r2SCAN shifted to the HSE06 gap run on YScO2S in P21/m finished: direct absorption onset at α = 1 μm⁻¹ = 4.54 eV, calculated absorption onset relative to the band gap = 0.56 eV, direct absorption onset at α = 10 μm⁻¹ = 4.78 eV, absorption coefficient at 589 nm from direct transitions = 0.00 per μm, limiting efficiency of a 0.5-micrometre-thick solar cell based on the direct absorption spectrum = 0.0 %
r2SCAN+U shifted to the HSE06 gap run on orthorhombic YNiSO7H3 in Pnma, No. 62 finished: direct absorption onset at α = 1 μm⁻¹ = 5.82 eV, calculated absorption onset relative to the band gap = 0.12 eV, direct absorption onset at α = 10 μm⁻¹ = 7.16 eV, absorption coefficient at 589 nm from direct transitions = 0.00 per μm, limiting efficiency of a 0.5-micrometre-thick solar cell based on the direct absorption spectrum = 0.0 %
r2SCAN+rVV10 shifted to the HSE06 gap run on monoclinic C8H12N12 in P21/c, No. 14 finished: direct absorption onset at α = 1 μm⁻¹ = 3.27 eV, calculated absorption onset relative to the band gap = 0.03 eV, direct absorption onset at α = 10 μm⁻¹ = 3.47 eV, absorption coefficient at 589 nm from direct transitions = 0.00 per μm, limiting efficiency of a 0.5-micrometre-thick solar cell based on the direct absorption spectrum = 2.4 %
r2SCAN shifted to the HSE06 gap run on triclinic PdYF6 in P-1, No. 2 finished: direct absorption onset at α = 1 μm⁻¹ = 2.91 eV, calculated absorption onset relative to the band gap = 0.10 eV, direct absorption onset at α = 10 μm⁻¹ = 3.56 eV, absorption coefficient at 589 nm from direct transitions = 0.00 per μm, limiting efficiency of a 0.5-micrometre-thick solar cell based on the direct absorption spectrum = 2.4 %
r2SCAN+rVV10 shifted to the HSE06 gap run on monoclinic C12H9ClN2O4S in Cc, No. 9 finished: direct absorption onset at α = 1 μm⁻¹ = 3.10 eV, calculated absorption onset relative to the band gap = 0.04 eV, direct absorption onset at α = 10 μm⁻¹ = 4.05 eV, absorption coefficient at 589 nm from direct transitions = 0.00 per μm, limiting efficiency of a 0.5-micrometre-thick solar cell based on the direct absorption spectrum = 3.0 %
r2SCAN shifted to the HSE06 gap run on rhombohedral Dy6TeO12 in R-3, No. 148 (remark: 4f levels left out) finished: direct absorption onset at α = 1 μm⁻¹ = 4.76 eV, calculated absorption onset relative to the band gap = 0.18 eV, direct absorption onset at α = 10 μm⁻¹ = 6.00 eV, absorption coefficient at 589 nm from direct transitions = 0.00 per μm, limiting efficiency of a 0.5-micrometre-thick solar cell based on the direct absorption spectrum = 0.0 %
r2SCAN+rVV10 shifted to the HSE06 gap run on KSr3Br7 in Cmcm finished: direct absorption onset at α = 1 μm⁻¹ = 5.27 eV, calculated absorption onset relative to the band gap = 0.31 eV, direct absorption onset at α = 10 μm⁻¹ = 6.39 eV, absorption coefficient at 589 nm from direct transitions = 0.00 per μm, limiting efficiency of a 0.5-micrometre-thick solar cell based on the direct absorption spectrum = 0.0 %
r2SCAN+rVV10 shifted to the HSE06 gap run on Rb2KPuCl6 in P21/c finished: direct absorption onset at α = 1 μm⁻¹ = 6.10 eV, calculated absorption onset relative to the band gap = 2.36 eV, direct absorption onset at α = 10 μm⁻¹ = 6.35 eV, absorption coefficient at 589 nm from direct transitions = 0.00 per μm, limiting efficiency of a 0.5-micrometre-thick solar cell based on the direct absorption spectrum = 0.0 %
r2SCAN shifted to the HSE06 gap run on rhombohedral RhBO3 in R-3c, No. 167 finished: direct absorption onset at α = 1 μm⁻¹ = 3.24 eV, calculated absorption onset relative to the band gap = 0.11 eV, direct absorption onset at α = 10 μm⁻¹ = 3.35 eV, absorption coefficient at 589 nm from direct transitions = 0.00 per μm, limiting efficiency of a 0.5-micrometre-thick solar cell based on the direct absorption spectrum = 2.5 %
r2SCAN shifted to the HSE06 gap run on K4P4O8N4H4·4H2O in P21/c finished: direct absorption onset at α = 1 μm⁻¹ = 7.68 eV, calculated absorption onset relative to the band gap = 1.68 eV, direct absorption onset at α = 10 μm⁻¹ = 8.29 eV, absorption coefficient at 589 nm from direct transitions = 0.00 per μm, limiting efficiency of a 0.5-micrometre-thick solar cell based on the direct absorption spectrum = 0.0 %
r2SCAN shifted to the HSE06 gap run on tetragonal Au2SrBa4O8 in I4/mmm, No. 139 finished: direct absorption onset at α = 1 μm⁻¹ = 3.73 eV, calculated absorption onset relative to the band gap = 0.94 eV, direct absorption onset at α = 10 μm⁻¹ = 4.46 eV, absorption coefficient at 589 nm from direct transitions = 0.00 per μm, limiting efficiency of a 0.5-micrometre-thick solar cell based on the direct absorption spectrum = 1.0 %
r2SCAN shifted to the HSE06 gap run on GdLuO3 in Pnma finished: direct absorption onset at α = 1 μm⁻¹ = 6.14 eV, calculated absorption onset relative to the band gap = 0.05 eV, direct absorption onset at α = 10 μm⁻¹ = 6.29 eV, absorption coefficient at 589 nm from direct transitions = 0.00 per μm, limiting efficiency of a 0.5-micrometre-thick solar cell based on the direct absorption spectrum = 0.0 %
r2SCAN+U shifted to the HSE06 gap run on CdCr2SnO6 in R3 finished: direct absorption onset at α = 1 μm⁻¹ = 4.09 eV, calculated absorption onset relative to the band gap = 0.49 eV, direct absorption onset at α = 10 μm⁻¹ = 4.54 eV, absorption coefficient at 589 nm from direct transitions = 0.00 per μm, limiting efficiency of a 0.5-micrometre-thick solar cell based on the direct absorption spectrum = 0.0 %
r2SCAN shifted to the HSE06 gap run on triclinic Rb4SiO4 (rubidium orthosilicate) in P-1, No. 2 finished: direct absorption onset at α = 1 μm⁻¹ = 5.21 eV, calculated absorption onset relative to the band gap = 1.03 eV, direct absorption onset at α = 10 μm⁻¹ = 5.63 eV, absorption coefficient at 589 nm from direct transitions = 0.00 per μm, limiting efficiency of a 0.5-micrometre-thick solar cell based on the direct absorption spectrum = 0.0 %
r2SCAN shifted to the HSE06 gap run on trigonal CsTl3Se2O6 in P-3, No. 147 finished: direct absorption onset at α = 1 μm⁻¹ = 4.11 eV, calculated absorption onset relative to the band gap = 0.25 eV, direct absorption onset at α = 10 μm⁻¹ = 4.40 eV, absorption coefficient at 589 nm from direct transitions = 0.00 per μm, limiting efficiency of a 0.5-micrometre-thick solar cell based on the direct absorption spectrum = 0.0 %
r2SCAN shifted to the HSE06 gap run on Li7VN4 in P42/nmc finished: direct absorption onset at α = 1 μm⁻¹ = 4.13 eV, calculated absorption onset relative to the band gap = 0.66 eV, direct absorption onset at α = 10 μm⁻¹ = 4.29 eV, absorption coefficient at 589 nm from direct transitions = 0.00 per μm, limiting efficiency of a 0.5-micrometre-thick solar cell based on the direct absorption spectrum = 0.0 %
r2SCAN+U shifted to the HSE06 gap run on triclinic CoCu3Cs2F10 in P-1, No. 2 finished: direct absorption onset at α = 1 μm⁻¹ = 4.30 eV, calculated absorption onset relative to the band gap = 1.10 eV, direct absorption onset at α = 10 μm⁻¹ = 4.51 eV, absorption coefficient at 589 nm from direct transitions = 0.00 per μm, limiting efficiency of a 0.5-micrometre-thick solar cell based on the direct absorption spectrum = 0.0 %
r2SCAN shifted to the HSE06 gap run on rhombohedral Cs3B12H12Br in R-3m, No. 166 finished: direct absorption onset at α = 1 μm⁻¹ = 6.13 eV, calculated absorption onset relative to the band gap = 0.09 eV, direct absorption onset at α = 10 μm⁻¹ = 7.00 eV, absorption coefficient at 589 nm from direct transitions = 0.00 per μm, limiting efficiency of a 0.5-micrometre-thick solar cell based on the direct absorption spectrum = 0.0 %
r2SCAN+rVV10 shifted to the HSE06 gap run on orthorhombic Au2TlRbI4 in I222, No. 23 finished: direct absorption onset at α = 1 μm⁻¹ = 3.43 eV, calculated absorption onset relative to the band gap = 0.33 eV, direct absorption onset at α = 10 μm⁻¹ = 3.50 eV, absorption coefficient at 589 nm from direct transitions = 0.00 per μm, limiting efficiency of a 0.5-micrometre-thick solar cell based on the direct absorption spectrum = 1.4 %
r2SCAN shifted to the HSE06 gap run on SrEu2(PO4)2 in R-3m finished: direct absorption onset at α = 1 μm⁻¹ = 3.77 eV, calculated absorption onset relative to the band gap = 0.02 eV, direct absorption onset at α = 10 μm⁻¹ = 4.02 eV, absorption coefficient at 589 nm from direct transitions = 0.00 per μm, limiting efficiency of a 0.5-micrometre-thick solar cell based on the direct absorption spectrum = 0.4 %
r2SCAN+rVV10 shifted to the HSE06 gap run on BaSn2O2(OH)2 in P21/m finished: direct absorption onset at α = 1 μm⁻¹ = 2.98 eV, calculated absorption onset relative to the band gap = 0.33 eV, direct absorption onset at α = 10 μm⁻¹ = 3.52 eV, absorption coefficient at 589 nm from direct transitions = 0.00 per μm, limiting efficiency of a 0.5-micrometre-thick solar cell based on the direct absorption spectrum = 4.2 %
r2SCAN+rVV10 shifted to the HSE06 gap run on triclinic PdC10N2H8I2Cl2 in P-1, No. 2 finished: direct absorption onset at α = 1 μm⁻¹ = 4.03 eV, calculated absorption onset relative to the band gap = 0.39 eV, direct absorption onset at α = 10 μm⁻¹ = 4.84 eV, absorption coefficient at 589 nm from direct transitions = 0.00 per μm, limiting efficiency of a 0.5-micrometre-thick solar cell based on the direct absorption spectrum = 0.2 %
r2SCAN shifted to the HSE06 gap run on tungsten bronze Nb5YK2O15 finished: direct absorption onset at α = 1 μm⁻¹ = 3.98 eV, calculated absorption onset relative to the band gap = 0.68 eV, direct absorption onset at α = 10 μm⁻¹ = 4.34 eV, absorption coefficient at 589 nm from direct transitions = 0.00 per μm, limiting efficiency of a 0.5-micrometre-thick solar cell based on the direct absorption spectrum = 0.1 %
r2SCAN+rVV10 shifted to the HSE06 gap run on orthorhombic C2H3N5O2 in P212121, No. 19 finished: direct absorption onset at α = 1 μm⁻¹ = 5.11 eV, calculated absorption onset relative to the band gap = 0.11 eV, direct absorption onset at α = 10 μm⁻¹ = 5.15 eV, absorption coefficient at 589 nm from direct transitions = 0.00 per μm, limiting efficiency of a 0.5-micrometre-thick solar cell based on the direct absorption spectrum = 0.0 %
r2SCAN shifted to the HSE06 gap run on rhombohedral Nd(HCO2)3 (neodymium triformate) in R3m, No. 160 (remark: 4f levels left out) finished: direct absorption onset at α = 1 μm⁻¹ = 6.23 eV, calculated absorption onset relative to the band gap = 0.19 eV, direct absorption onset at α = 10 μm⁻¹ = 7.06 eV, absorption coefficient at 589 nm from direct transitions = 0.00 per μm, limiting efficiency of a 0.5-micrometre-thick solar cell based on the direct absorption spectrum = 0.0 %
r2SCAN shifted to the HSE06 gap run on columbite-type magnesium metavanadate in Pbcn, No. 60 finished: direct absorption onset at α = 1 μm⁻¹ = 3.62 eV, calculated absorption onset relative to the band gap = 0.06 eV, direct absorption onset at α = 10 μm⁻¹ = 3.77 eV, absorption coefficient at 589 nm from direct transitions = 0.00 per μm, limiting efficiency of a 0.5-micrometre-thick solar cell based on the direct absorption spectrum = 0.8 %
r2SCAN+rVV10 shifted to the HSE06 gap run on monoclinic C14H12Br2N2Pb in C2/c, No. 15 finished: direct absorption onset at α = 1 μm⁻¹ = 3.34 eV, calculated absorption onset relative to the band gap = 0.19 eV, direct absorption onset at α = 10 μm⁻¹ = 3.87 eV, absorption coefficient at 589 nm from direct transitions = 0.00 per μm, limiting efficiency of a 0.5-micrometre-thick solar cell based on the direct absorption spectrum = 2.1 %
r2SCAN+U shifted to the HSE06 gap run on Ce2Br5Cl in Pm finished: direct absorption onset at α = 1 μm⁻¹ = 4.43 eV, calculated absorption onset relative to the band gap = 0.05 eV, direct absorption onset at α = 10 μm⁻¹ = 5.96 eV, absorption coefficient at 589 nm from direct transitions = 0.00 per μm, limiting efficiency of a 0.5-micrometre-thick solar cell based on the direct absorption spectrum = 0.0 %
r2SCAN shifted to the HSE06 gap run on monoclinic V2NaSbO8 in C2/m, No. 12 finished: direct absorption onset at α = 1 μm⁻¹ = 4.55 eV, calculated absorption onset relative to the band gap = 0.31 eV, direct absorption onset at α = 10 μm⁻¹ = 5.04 eV, absorption coefficient at 589 nm from direct transitions = 0.00 per μm, limiting efficiency of a 0.5-micrometre-thick solar cell based on the direct absorption spectrum = 0.0 %
r2SCAN+rVV10 shifted to the HSE06 gap run on monoclinic InTlRb2Cl4 in P2/m, No. 10 finished: direct absorption onset at α = 1 μm⁻¹ = 4.03 eV, calculated absorption onset relative to the band gap = 0.30 eV, direct absorption onset at α = 10 μm⁻¹ = 4.50 eV, absorption coefficient at 589 nm from direct transitions = 0.00 per μm, limiting efficiency of a 0.5-micrometre-thick solar cell based on the direct absorption spectrum = 0.1 %
r2SCAN+rVV10 shifted to the HSE06 gap run on rhombohedral Rb3Cs5Br8 in R-3m, No. 166 finished: direct absorption onset at α = 1 μm⁻¹ = 5.54 eV, calculated absorption onset relative to the band gap = 0.04 eV, direct absorption onset at α = 10 μm⁻¹ = 6.23 eV, absorption coefficient at 589 nm from direct transitions = 0.00 per μm, limiting efficiency of a 0.5-micrometre-thick solar cell based on the direct absorption spectrum = 0.0 %
r2SCAN shifted to the HSE06 gap run on trigonal AgCoK2H6 in P-3m1, No. 164 finished: direct absorption onset at α = 1 μm⁻¹ = 3.48 eV, calculated absorption onset relative to the band gap = 0.11 eV, direct absorption onset at α = 10 μm⁻¹ = 4.02 eV, absorption coefficient at 589 nm from direct transitions = 0.00 per μm, limiting efficiency of a 0.5-micrometre-thick solar cell based on the direct absorption spectrum = 1.4 %